First-principles data

Formula, Symmetry, Functional, Field gradient's asymmetry (Cl), Quadrupole coupling size (Cl) [MHz], Highest NQR line (Cl) [MHz]
NaHgScCl6, P-31c, r2SCAN+rVV10, 0.46, 15.9, 8.24